Calculations on a C atom (in C3H9Si; bonded to 3 H and Si; one of 3 alike) of the adsorbed product of the step O-H* + SiMe3Cl → O-SiMe3* + HCl on OH-terminated amorphous SiO2 (4.1 OH nm⁻²) (coverage 0.69 × 10¹⁴ cm⁻²) with PBEsol ΔSCF on r²SCAN+rVV10 geometries (remark: its lab check passed, but had no case like this; one small patch, and a learned potential made the glass; the surface is metastable, as it has a lower form; the product may have lower forms) yield a core-level C 1s binding energy (from the vacuum level of the adsorbate-free surface, calibrated to one measured line) of 289.78 eV.